Computed values

r²SCAN+rVV10//rev-vdW-DF2 predicts that NiI2(ads) → NiI(ads) + I(ads) on Si-terminated NiSi2(111) (remark: this method puts whole depositions too far uphill) has an energy of reaction with all species adsorbed separately of -0.58 eV.

rev-vdW-DF2//r²SCAN+rVV10 predicts that the reaction SiCl2(g) → SiCl2* (addition to dangling bonds; the Si atom bridges the two sites) at an atom of a step's edge and the lower terrace's nearest (bare C and bare Si) on otherwise H-covered 4H-SiC(0001) with bilayer steps (2.62 nm² cell) (remark: not checked against measurements) has a reaction energy from separated reactants to product of -3.77 eV.

r²SCAN+rVV10//rev-vdW-DF2 predicts that NH2NH* → NH2N* + H* on N/Ti-terminated TiN(100) (remark: not checked against measurements) has an energy of reaction with all species adsorbed separately of 1.05 eV.

r²SCAN+rVV10//rev-vdW-DF2 predicts that the reaction HCl* → Cl* + H* on Si-terminated PtSi(011) (axes b < a < c) (remark: not checked against measurements) has an energy of reaction with all species adsorbed separately of -2.29 eV.

rev-vdW-DF2 gives splitting of WO(OH)Cl2* into co-products WOCl2* and OH* on the (110) face of tungsten (remark: this method puts whole depositions too far uphill) an energy of reaction with all species adsorbed separately of -0.10 eV.

optB88-vdW//rev-vdW-DF2 predicts that the reaction CHC* → C2* + H* on Hf/N-terminated HfN(100) (remark: not checked against measurements; the program warned about an electronic state) has an energy of reaction with all species adsorbed separately of 0.29 eV.

r²SCAN+rVV10 predicts that the reaction MoO2Cl2 → MoO2Cl* + Cl* at a full inhibitor layer of butylphosphonic acid (bound by BuPO3H2 → PC4H10O3* + ½ H2; 5.7 per nm²) on bare Ru(0001) surface (1.57 nm² periodic slab model) (remark: not checked against measurements; includes a rearrangement of the surface; the inhibitors move aside, over an unknown barrier; the reference layer relaxed to a lower form) has an E(adsorbed products) − E(separated reactants) of -0.52 eV.

HSE06-D3(BJ)//r²SCAN+rVV10 gives the reaction [C6H5S]* + MoCl5 → Cl* + [C6H5S]MoCl4 at a full inhibitor layer of benzenethiol (bound by PhSH + OH* → C6H5S* + H2O; 2.7 per nm²) on amorphous Al2O3 surface bearing 7.2 OH groups per nm² (1.11 nm² periodic slab model) (remark: not checked against measurements; in the adsorbed product the ligand only bridges to the surface; one patch of a glass that a learned potential made; the slab has a lower form) an E(adsorbed products) − E(separated reactants) of -1.79 eV.

HSE06-D3(BJ)//r²SCAN+rVV10 predicts that the reaction [C2H3O2]* + MoCl5 → Cl* + [C2H3O2]MoCl4* at a full inhibitor layer of acetic acid (bound by AcOH + OH* → C2H3O2* + H2O; 4.1 per nm²), less one molecule per cell, on amorphous TiO2 surface bearing 4.1 OH groups per nm² (1.46 nm² periodic slab model) (remark: not checked against measurements; one patch of a glass that a learned potential made; other bonds change too) has an E(adsorbed products) − E(separated reactants) of -0.71 eV.

RPBE//r²SCAN+rVV10 predicts that the ligand transfer F* + Al(CH3)3 → CH3* + AlF(CH3)2, which hands CH3 to a top Ga atom (originally bonded to 3 F and 2 O) on fluorinated β-Ga2O3(010), θ(F) = 11.6 nm⁻² (in-plane supercell area: 1.37 nm2) (remark: not checked against measurements; the surface is metastable, as it has a lower form) has an energy change of reaction, separated reactants to products after desorption of -1.49 eV, a reaction energy from the separated reactants to the adsorbed products, before desorption of -1.48 eV and a reaction energy of the product desorption step of 0.00 eV.

r²SCAN+rVV10 gives the reaction Al-N + HCl → Al-Cl + H-N of one molecule with one Al-N bond in amorphous phase of AlN (one typical reaction site, bond length 1.89 Å, first shell of the attacked Al: 4 N, of the leaving N: 4 Al at 100°, 121° and 122° to the bond) (remark: this method missed its lab check on reaction energies; a learned potential made the glass; other bonds change too; the search is unsure in glasses with a metal; the molecule falls apart with no barrier; the attacked bond doesn't fully break) an energy of reaction from the separated gas molecule and glass, negative when energetically favored of 2.46 eV.

r²SCAN+rVV10//rev-vdW-DF2 gives the reaction NiCl2* + H* → NiCl* + HCl* on Ni-terminated δ-Ni2Si(100) (axes b < a < c) (remark: this method puts whole depositions too far uphill) an energy of reaction with all species adsorbed separately of 0.91 eV.

r²SCAN+rVV10//rev-vdW-DF2 predicts that SiHF2* → SiHF* + F* on Co/Si-terminated CoSi(100) (remark: not checked against measurements; the slab's lower magnetic state isn't used) has an energy of reaction with all species adsorbed separately of 0.58 eV.

rev-vdW-DF2 predicts that the reaction Al(CH3)Cl* → Al(CH3)* + Cl* on Cu(111) (remark: this method puts whole depositions too far uphill) has an energy of reaction with all species adsorbed separately of 0.21 eV.

r²SCAN+rVV10 predicts that the reaction Al (adatom) + Si (top layer) → Al (top layer) + Si (adatom) (an adatom's exchange into the top layer) on clean Si0.5Ge0.5(001)-2×1, strained to the lattice of Si (−2.0%) (2.36 nm² cell) (remark: not checked against measurements; one random arrangement of the alloy) has an E_rxn of 0.57 eV and a ΔE to the best-site product found of 0.31 eV.

RPBE//rev-vdW-DF2 gives the elementary step Al(CH3CH(CH2)CH3)Cl2* ⟶ AlCl2* + CH3CH(CH2)CH3* on Al/Co-terminated CoAl(110) (remark: this method puts whole depositions too far uphill) an energy of reaction with all species adsorbed separately of -0.29 eV.

optB88-vdW//rev-vdW-DF2 gives dissociation of adsorbed AlH(CH3) into adsorbed Al(CH3) and an adsorbed H atom on Al-terminated γ-TiAl(110) (remark: this method puts whole depositions too far uphill) an energy of reaction with all species adsorbed separately of -0.50 eV.

RPBE//rev-vdW-DF2 predicts that the reaction Ta(N(CH3)2)5(NH)* → Ta(N(CH3)2)4(NH)* + N(CH3)2* on N-terminated ε-TaN(10-11) (remark: this method puts whole depositions too far uphill) has an energy of reaction with all species adsorbed separately of -3.06 eV.

ωB97M-V//r²SCAN+rVV10 gives the reaction CH3* + H* → CH4(g) (recombinative desorption) at two top atoms that surface each other across a trough (Ga-CH3 and As-H) on otherwise uncovered (110) surface of GaAs (1.35 nm² simulation cell) (remark: not checked against measurements) an energy change of reaction, final state = separated products of -0.56 eV, a ΔE_rxn (adsorbed products, before desorption) of -0.78 eV and an E_des (product) of 0.22 eV.

RPBE//rev-vdW-DF2 gives the elementary step SiClI* → SiI* + Cl* on the Si-terminated (210) surface of TiSi (cell with b < c < a) (remark: not checked against measurements) an energy of reaction with all species adsorbed separately of -0.01 eV.

RPBE//rev-vdW-DF2 predicts that the reaction CH2CH* → C2H2* + H* on Si-terminated Mo5Si3(110) (remark: not checked against measurements) has an energy of reaction with all species adsorbed separately of -0.31 eV.

r²SCAN+rVV10//rev-vdW-DF2 gives Ir(211): SiHOC(CF3)(CHC(CF3)(O))* -> SiOC(CF3)(CHC(CF3)(O))* + H* (remark: not checked against measurements) an energy of reaction with all species adsorbed separately of -1.33 eV.

ωB97M-V//r²SCAN+rVV10 predicts that the reaction SiH2CH3* + H* → SiH2* + CH4(g) (elimination from an adsorbed fragment; the group's CH3 leaves with the other site's H) at neighbouring atoms of two dimers in one row (Ge-SiH2CH3 and Ge-H) on otherwise H-passivated Si(001)-2×1 surface (2.36 nm² simulation cell) (remark: not checked against measurements) has a reaction energy to the separated products at the best site found of 0.97 eV.

RPBE//rev-vdW-DF2 gives the reaction CNH2* → NH2* + C* on Co(0001) (remark: not checked against measurements) an energy of reaction with all species adsorbed separately of 0.66 eV.

r²SCAN+rVV10//rev-vdW-DF2 gives SiCl3CH3(ads) → CH3(ads) + SiCl3(ads) on HfSi(210) (Si termination, cell axes b < c < a) (remark: not checked against measurements) an energy of reaction with all species adsorbed separately of -0.55 eV.

r²SCAN+rVV10 predicts that the reaction InMe3 → InMe2* + Me* (InMe3 = trimethylindium) at a full inhibitor layer of aniline (bound by aniline → C6H6N* + ½ H2; 2.6 per nm²), less one molecule per cell, on bare Mo(110) (1.54 nm² cell) (remark: not checked against measurements; other bonds change too) has an E(adsorbed products) − E(separated reactants) of -3.51 eV.

r²SCAN+rVV10 gives the reaction N (adatom) + Si (top layer) → N (top layer) + Si (adatom) (an adatom's exchange into the top layer) on clean Si(001)-2x1 with its in-plane lattice constant changed by −3.0% (2.22 nm² simulation cell) (remark: not checked against measurements) an E_rxn of 0.03 eV.

r²SCAN+rVV10//rev-vdW-DF2 gives the reaction C2H5* → CH3* + CH2* on Mo/N-terminated β-Mo2N(001) (remark: not checked against measurements) an energy of reaction with all species adsorbed separately of -0.10 eV.

ωB97M-V//r²SCAN+rVV10 gives the reaction O-H* + Mo(MeCp)(CO)2(NO) → O-Mo(CO)2(NO)* + MeCpH (Mo(MeCp)(CO)2(NO) = dicarbonyl(methylcyclopentadienyl)(nitrosyl)molybdenum) on amorphous SiO2 with 4.1 OH per nm² (1.45 nm² cell) (remark: not checked against measurements; one patch of a glass that a learned potential made; the slab has a lower form) an E(adsorbed products) − E(separated reactants) of -0.40 eV, a ΔEr for non-interacting reactants going to non-interacting products of 0.63 eV and a byproduct desorption energy, E_des of 1.04 eV.

rev-vdW-DF2 predicts that CH3O(ads) → HCHO(ads) + H(ads) on Al-terminated Al3Ti(110) (remark: not checked against measurements) has an energy of reaction with all species adsorbed separately of 0.85 eV.

optB88-vdW//rev-vdW-DF2 gives the splitting of surface-bound CH2NH into surface-bound CHNH and one hydrogen adatom on the nickel/silicon-terminated (010) face of NiSi (b the shortest axis, c the longest) (remark: not checked against measurements) an energy of reaction with all species adsorbed separately of 0.31 eV.

ωB97M-V//r²SCAN+rVV10 predicts that the reaction SiCl2(g) + Cl* → SiCl3* (insertion in a surface bond) at a surface Sn atom next to Ge on chlorine-passivated germanium (001) surface with 2×1 periodicity (2.56 nm² simulation cell) (remark: not checked against measurements) has a reaction energy from separated reactants to product of -2.02 eV.